Simulation summary

WC gives HfTiSi₂O₈ (space group I4̄m2, No. 119) an average volume per atom of 10.2 A^3/atom.
MACE-MPA-0+D3(BJ) (machine-learned potential) predicts that the Bi(W) defect (next to 4 S and 2 Se) in ordered WS₁.₅Se₀.₅ (space group C2/m, No. 12) (sublattice concentration 1/8) has a substitution energy E_sub of 5.43 eV.